formula & symmetry & system & functional & remark & result \\
\hline
Ruddlesden-Popper Ca4Zr3O10 & - & stress-free, space group P21/c, the ideal Ruddlesden-Popper cell's axes a ≤ b, single domain at 0 K and fixed strain & r2SCAN+rVV10 with PBEsol's Born charges and ε∞ & not checked against measurements; the Ruddlesden-Popper cell can't hold tilts that may lower it & large-signal ε$_r$ (E ∥ b, ±1 MV/cm) 26.1; P(1 MV/cm) − P(0) along b 2.22 μC/cm2; energy storage density at 1 MV/cm along b 1.11 J/cm³ \\
monoclinic HfO2(001) on amorphous SiO2 & - & O vacancy with added 2 H (charge +4; 0.9 Å into the amorphous SiO2 from the interface; nearest its centre are H at 1.0 Å, O at 1.5 Å and O at 1.8 Å) in a stack & PBEsol on HSE06 geometries & atoms' shifts narrowly missed their lab check; one small model of the interface; includes a wider rearrangement of the stack; atoms move off their sites; the passivant doesn't stay bonded at the defect; the defect has rebonded away from its first site & defect-induced initial-state O 1s CLS of a single atom at 4.4 Å from the centre of the defect 0.48 eV; defect-induced initial-state O 1s CLS of a single atom at 4.5 Å from the centre of the defect 1.40 eV; average initial-state O 1s BE shift due to the defect for 2 atoms 4.6 Å from its center 1.14 eV; defect-induced initial-state Si 2p CLS of a single atom at 4.6 Å from the centre of the defect 1.79 eV; average initial-state O 1s BE shift due to the defect for 2 atoms 4.7 Å from its center 1.46 eV; defect-induced initial-state Si 2p CLS of a single atom at 4.7 Å from the centre of the defect 1.84 eV \\
fluorinated (110) surface of rutile SnO$_2$ bearing 9.3 F atoms per nm² & - & ligand transfer F* + AlCl(CH3)2 → CH3* + AlFCl(CH3), which hands CH3 to a top Sn atom (originally bonded to 5 O and 1 F), 1.29 nm² supercell & r2SCAN+rVV10 & not checked against measurements; its electronic state is in doubt; sensitive to the slab's thickness & adsorption energy before reaction (negative if bound) -1.46 eV \\
amorphous SiO2 with 4.1 OH per nm² & - & etch step (*O)SiF3 + HBr(g) → *OH + SiBrF3(g) (HBr breaking the last Si-O back bond; once the site has reacted with 2 HF), at the Si that starts bonded to F at 1.56, F at 1.57, F at 1.57 and O at 1.60 Å, whose 1.60 Å bond breaks, 1.45 nm² cell & r2SCAN+rVV10 & one patch of a glass that a learned potential made; one site of one small amorphous model; the surface is metastable, as it has a lower form & ZPE correction to the activation energy from the adsorbed state 0.04 eV; transition-state ZPVE relative to that of the separated reactants 0.08 eV; zero-point energy correction to the adsorption energy prior to reaction 0.04 eV; zero-point vibrational energy (ZPVE) correction to the reaction energy, with reactants and products at infinite separation 0.11 eV \\
gaseous PH(NHMe) & - & name: hydrido(methylamido)phosphorus & ωB97M-V//ωB97X-D3(BJ) & not checked against measurements & IP_ad 6.90 eV \\
cubic AlIr & Pm$\bar{3}$m & free-standing (110) nanofilm (thickness 1.06 nm), 5 atomic planes, ordered array of 7.9 F adatoms per nm² on the upper surface, at 300 K, current flow in the [1$\bar{1}$0] direction & PBEsol + non-self-consistent spin-orbit coupling on rescaled r2SCAN geometries & not checked against measurements & G$_{ball}$/W (ΔE$_F$ = -0.2 eV) 5.37 G₀/nm; G$_{ball}$/W (ΔE$_F$ = -0.1 eV) 5.11 G₀/nm; G$_{ball}$/W (ΔE$_F$ = +0.1 eV) 4.47 G₀/nm; G$_{ball}$/W (ΔE$_F$ = +0.2 eV) 3.90 G₀/nm \\
monoclinic GaInO$_4$Zn & P2/m & Li-H pair (Li$_{\mathrm{Zn}}$–H$_{\mathrm{i}}$), row-ordered Ga/Zn, q = +1, S = 1/2, approximately C1 symmetry & PBEsol on HSE06 geometries & - & total net spin on gallium atoms -0.01 electrons; total net spin on hydrogen atoms 0.00 electrons; total net spin on indium atoms 0.00 electrons; total net spin on lithium atoms 0.00 electrons; total net spin on oxygen atoms 0.94 electrons; total net spin on zinc atoms 0.08 electrons \\
gaseous Fe(CO)4(NH3) & - & name: amminetetracarbonyliron & B2GP-PLYP-D3(BJ)//ωB97X-D3(BJ) & not checked against measurements; spin-contaminated & VDE (fragmented anion, loosely held together) 2.63 eV \\
gaseous AlH2F & - & name: fluorodihydridoaluminium & r2SCAN-D4//ωB97X-D3(BJ) & not checked against measurements & adiabatic electron affinity (EA_a) 0.51 eV; VDE (anion) 1.27 eV \\
bimolecular gas-phase exchange InCl$_3$ + AlH$_3$ → InHCl$_2$ + AlH$_2$Cl & - & - & PBE0-D3(BJ)//ωB97X-D3(BJ) & not checked against measurements & molar reaction enthalpy Δ$_r$H at T = 298 K -75.6 kJ/mol \\
NF$_3$ on the 2×1 reconstructed Ge(100) surface terminated by one H per dimer atom & - & undissociated, 0.78 molecules/nm² & ωB97M-V//r2SCAN+rVV10 & not checked against measurements; at best metastable, as a reacted form is lower in r2SCAN+rVV10 & adsorption energy, negative when adsorption is favourable -0.19 eV \\
Rh(CH$_2$CHCCH$_2$)_ads → Rh_ads + CH$_2$CHCCH$_2$_ads on rhodium (111) & - & - & RPBE//rev-vdW-DF2 & the saddle has no imaginary mode on a rigid slab & transition-state energy relative to the adsorbed reactant 0.33 eV \\
intralayer Si interstitial in free-standing monolayer MoSi$_2$N$_4$ & - & - & r2SCAN+rVV10+SOC & such values missed their lab check & transition level ε(2+/+) measured from the VBM -0.59 eV; transition level ε(2+/+) measured down from the CBM 2.50 eV; (+2/+1) transition level referenced to vacuum -6.07 eV \\
monoclinic O$_2$Zr & - & Mn in an interstitial position (Mn$_{\mathrm{i}}$) & HSE06 & a lower state may be missing; less sure for a partly filled d or f shell; a charge may not be stable; the host's gap may be too narrow; this method missed its lab check & transition level ε(4+/3+) measured from the VBM 0.35 eV; transition level ε(4+/3+) measured down from the CBM 4.92 eV; transition level ε(+/0) measured from the VBM 4.66 eV; transition level ε(+/0) measured down from the CBM 0.60 eV; transition level ε(0/-) measured from the VBM 4.86 eV; transition level ε(0/-) measured down from the CBM 0.41 eV \\
amorphous multicomponent oxide with In, Ga and Zn cations in a mole ratio of 5:1:6 & - & Zn atom (bonded to 4 O; 3.35 Å from the defect) at interstitial H (charge -1; as H on metal; nearest metals Zn at 1.7 Å, In at 2.0 Å, In at 2.6 Å, Zn at 3.0 Å and Ga at 3.1 Å) & r²SCAN & such values missed their lab check; a learned potential made the glass; usually not the lowest form at this charge & ⁶⁷Zn quadrupole coupling constant (C_Q) 21.8 MHz; asymmetry parameter η of the electric field gradient tensor 0.78 \\
fluorinated α-Al$_2$O$_3$(0001), θ(F) = 15.3 nm⁻² & - & reaction Al(OCH3)* + F* + CH3OH(g) → Al(OCH3)2* + HF(g) at a top Al atom (originally bonded to 3 O and 3 F), 1.37 nm² supercell & HSE06-D3(BJ)//r2SCAN+rVV10 & not checked against measurements; a state may be metastable & reaction energy of the ligand's uptake 0.23 eV \\
indium zinc oxide (amorphous, 1 In per 2 Zn) & - & In atom (with a share of the trapped electrons; neighbours O at 2.22, 2.22, 2.35 and 2.43 Å; nearest metal Zn at 2.69 Å; 1.93 Å from the defect) at an O vacancy holding one H (charge -1; as H on metal; the missing O was bonded to 1 In and 3 Zn; nearest metals In at 1.9 Å, Zn at 1.9 Å, Zn at 2.3 Å, Zn at 2.4 Å and Zn at 3.6 Å) & r2SCAN ΔSCF & not checked against measurements; a learned potential made the glass; it may ionize in a larger cell; metals trap two of the electrons, and in HSE06 such forms are almost never as stable as charge +1; without the cell's charged background, about 0.2 eV higher per unit of positive charge & ΔBE(In 3d) relative to the In mean in the defect-free film -0.58 eV \\
Cl$_2$(ads) on Si$_{0.5}$Ge$_{0.5}$(100)-(2×1)-Cl, with two Cl per dimer, one on each atom & - & undissociated, 0.82 molecules/nm² & ωB97M-V//r2SCAN+rVV10 & not checked against measurements; one random arrangement of the alloy; at best metastable, as a reacted form is lower in r2SCAN+rVV10 & adsorption energy, negative when adsorption is favourable -0.19 eV \\
Ta(CH3C(CH2)(CH3)N) adsorbed on Si-terminated TaSi2(10-12) & - & - & rev-vdW-DF2 & - & length of the Ta–N bond in the adsorbed state 2.11 Å; length of the C–N bond in the adsorbed state 1.53 Å \\
monoclinic HfO$_2$ & P2$_1$/c & Fe in an interstitial position (Fe$_{\mathrm{i}}$), charge -1, spin 1/2, about C1 symmetry, nucleus: O with 1 Fe at 2.02 Å and 3 Hf at 2.11 to 2.15 Å, 2.02 Å from the atom with the most spin & DD-PBE0 on HSE06 geometries & - & ¹⁷O Fermi contact term -13.6 MHz; ¹⁷O axial hyperfine parameter b with A∥ = a + 2b -2.28 MHz; oxygen-17 quadrupole coupling constant (QCC) -1.61 MHz; local spin population from Voronoi analysis 0.008 electrons \\
N$_2$* → 2 N* on NH-precovered Ir(111) (3.9 NH/nm²) & - & supercell area of 1.03 nm² & r2SCAN+rVV10//rev-vdW-DF2 & not checked against measurements; the layer rearranges into a lower form than its reference; the search may have missed a lower arrangement of the layer & reaction energy relative to isolated adsorbed species, without coadsorbate interactions 0.38 eV \\
gallium zinc oxide (amorphous, 1 Ga per 2 Zn) & - & Zn atom (bonded to 4 O at 1.98 to 2.22 Å), undefected host, quenched structure no. 1 & r²SCAN & such values missed their lab check; a learned potential made the glass & ⁶⁷Zn quadrupole coupling constant (C_Q) 31.2 MHz; asymmetry parameter η of the electric field gradient tensor 0.41 \\
amorphous-phase AlN & - & reaction Al-N + H2O → Al-OH + H-N of one molecule with one Al-N bond, at one 2.04 Å bond picked for a low transition state, with the attacked Al bonded to 4 N, and the leaving N to 4 Al at angles of 87°, 114° and 116° to the bond, before the molecule comes & r2SCAN+rVV10 & a learned potential made the glass & Bader charge on Al at the site of attack 2.39 e; partial charge (Bader) on the leaving N -2.38 e \\
single Ag atom on bicrystalline freestanding monolayer h-BN, 21.8° tilt boundary, 5-7 ring structure with B-B bonds & - & adatom arriving from the upper side, at its relaxed position, 96-atom periodic layer & r2SCAN+rVV10 & the cell has a second, opposite boundary & E$_{HOMO}$ − E$_{vac}$ (atom side) -4.35 eV; LUMO energy relative to the vacuum level on the atom's side -3.43 eV \\